Computed values

| Crystal | Symmetry | Case | Method | Remark | Result |
|---|---|---|---|---|---|
| PbSn2ZnTe4 | P2/m | - | PET-OMat-S (machine-learned potential) | - | lowest optical-branch frequency at the BZ center (negative for an imaginary mode) -59.22 cm^-1 |
| CsHI2 | No. 140 | - | DFT (LDA) | - | lowest optical-branch frequency at the BZ center (negative for an imaginary mode) 16.12 cm^-1 |
| MnZn4Cd2 | No. 139 | - | hybrid DFT (HSE06) | not the ground state | lowest optical-branch frequency at the BZ center (negative for an imaginary mode) 37.31 cm^-1 |
| Au3Cu2 | No. 164 | - | EAM (force field) | - | lowest optical-branch frequency at the BZ center (negative for an imaginary mode) 56.08 cm^-1 |
| tetrataenite (NiFe) | - | - | DFT (LDA) | - | lowest optical-branch frequency at the BZ center (negative for an imaginary mode) 213.6 cm^-1 |
| Nb2Mn3Pt | No. 194 | - | DFT-PBEsol | - | lowest optical-branch frequency at the BZ center (negative for an imaginary mode) 71.55 cm^-1 |
| Pt5Pd7 | No. 8 | - | EAM (force field) | - | lowest optical-branch frequency at the BZ center (negative for an imaginary mode) 82.45 cm^-1 |
| HfCoGa2 | No. 63 | - | DFT-PBEsol | - | lowest optical-branch frequency at the BZ center (negative for an imaginary mode) 97.09 cm^-1 |
| BaCaAg2As2 | No. 164 | - | PET-OMat-S (machine-learned potential) | - | lowest optical-branch frequency at the BZ center (negative for an imaginary mode) 35.22 cm^-1 |
| Sc2FeAl4Ga2 | No. 139 | - | SevenNet-l3i5 (machine-learned potential) | - | lowest optical-branch frequency at the BZ center (negative for an imaginary mode) 65.58 cm^-1 |
| BaHfAs2O8 | No. 12 | - | MACE-MPA-0 (machine-learned potential) | - | lowest optical-branch frequency at the BZ center (negative for an imaginary mode) 11.10 cm^-1 |
| ZnCdS4 | P21/c | - | DFT-PBEsol | - | lowest optical-branch frequency at the BZ center (negative for an imaginary mode) 52.72 cm^-1; average high-frequency dielectric constant 8.672; n_avg (long-wavelength limit, mean over directions) 2.945 |
| BaY2N2 | No. 139 | - | SevenNet-l3i5 (machine-learned potential) | - | lowest optical-branch frequency at the BZ center (negative for an imaginary mode) 41.49 cm^-1 |
| MgZrN2 | P3m1 | - | DFT-PBEsol | - | lowest optical-branch frequency at the BZ center (negative for an imaginary mode) 153.2 cm^-1 |
| TiIr2Al5 | No. 139 | - | HSE12 | - | lowest optical-branch frequency at the BZ center (negative for an imaginary mode) 117.1 cm^-1 |
| RuAuCd2In2 | P4/mmm | - | MACE-MPA-0 (machine-learned potential) | - | lowest optical-branch frequency at the BZ center (negative for an imaginary mode) 15.08 cm^-1 |
| USn | No. 166 | uniaxially strained by +1.6% along [0001] | MACE-MPA-0 (machine-learned potential) | - | lowest optical-branch frequency at the BZ center (negative for an imaginary mode) 69.96 cm^-1 |
| LaRhTl4Si2 | No. 123 | - | DFT-PBEsol | - | lowest optical-branch frequency at the BZ center (negative for an imaginary mode) 30.03 cm^-1 |
| BaGa2Se2Te2 | Cccm | - | HISS | - | lowest optical-branch frequency at the BZ center (negative for an imaginary mode) 31.77 cm^-1 |
| HfZrTi2Fe2Ru2 | No. 115 | - | SevenNet-l3i5 (machine-learned potential) | - | lowest optical-branch frequency at the BZ center (negative for an imaginary mode) 85.56 cm^-1 |
| Rh5RuAl6 | Cmmm | - | DFT-PBEsol | - | lowest optical-branch frequency at the BZ center (negative for an imaginary mode) 139.7 cm^-1 |
| Cs2CuAuCl6 | No. 139 | - | MACE-MPA-0 (machine-learned potential) | - | lowest optical-branch frequency at the BZ center (negative for an imaginary mode) 25.85 cm^-1 |
| MgZn2Hg2Te5 | Cm | - | PET-OMat-S (machine-learned potential) | - | lowest optical-branch frequency at the BZ center (negative for an imaginary mode) 23.76 cm^-1 |
| Zr3VSi4C8 | No. 1 | - | SevenNet-l3i5 (machine-learned potential) | - | lowest optical-branch frequency at the BZ center (negative for an imaginary mode) 124.1 cm^-1 |
| HfTaV2C4 | C2/m | - | PET-MAD-S 1.6 (machine-learned potential) | - | lowest optical-branch frequency at the BZ center (negative for an imaginary mode) 106.6 cm^-1 |
| SbPSe | No. 129 | - | PET-OMat-S (machine-learned potential) | - | lowest optical-branch frequency at the BZ center (negative for an imaginary mode) -279.5 cm^-1 |
| Au3InSn3 | R-3 | - | PET-OMat-S (machine-learned potential) | - | lowest optical-branch frequency at the BZ center (negative for an imaginary mode) 13.48 cm^-1 |
| Pd8Cu | I4/mmm | - | MACE-MPA-0 (machine-learned potential) | - | lowest optical-branch frequency at the BZ center (negative for an imaginary mode) 99.94 cm^-1 |
| RbHg2ScTe4 | No. 23 | - | DFT-PBEsol | - | lowest optical-branch frequency at the BZ center (negative for an imaginary mode) 19.69 cm^-1 |
| CrHfF6 | No. 148 | - | MACE-MPA-0 (machine-learned potential) | - | lowest optical-branch frequency at the BZ center (negative for an imaginary mode) 18.89 cm^-1 |
| NiZrO3 | R-3 | - | SevenNet-0 (machine-learned potential) | - | lowest optical-branch frequency at the BZ center (negative for an imaginary mode) 144.9 cm^-1 |
| Ba2CoOsO6 | No. 225 | - | DFT-PBEsol | not the ground state | lowest optical-branch frequency at the BZ center (negative for an imaginary mode) 121.4 cm^-1 |